Computed values

gas-phase reaction AlH2(OH) → AlH(OH) + H by ωB97M-V//PBE0-D3(BJ) (remark: not checked against measurements) -> bond dissociation enthalpy at 298 K 359.0 kJ/mol, Gibbs energy of reaction at 298 K and 1 bar 325 kJ/mol, Gibbs energy of reaction at 500 K and 1 bar 301 kJ/mol, Gibbs energy of reaction at 700 K and 1 bar 277 kJ/mol
bare anatase TiO2(101), ligand transfer O* + NbF5 → O-NbF4* + F*, which hands F to a top Ti atom (originally bonded to 5 O), 1.55 nm² cell by ωB97M-V//r2SCAN+rVV10 (remark: not checked against measurements; a higher saddle may lie on the way) -> activation barrier (from the adsorbed state) 0.47 eV, transition-state energy (relative to the separated reactants) -1.65 eV, reverse barrier 0.24 eV